Computed values

At the r2SCAN level, the (10-10) surface of Zr3Mo2Si3C (space group P63/mcm) shows a work function φ of 4.8 eV.

According to r2SCAN, the rhombohedral Nb3ReOs (10-11) surface (space group R-3m) has a work function φ of 3.6 eV.

According to r2SCAN, the antiperovskite La3AlN (2 1 1) surface (space group Pm-3m) has a work function φ of 2.5 eV.

At the r2SCAN level, the orthorhombic LaRuGe (1 0 1) surface (space group Pnma) shows a work function φ of 2.5 eV.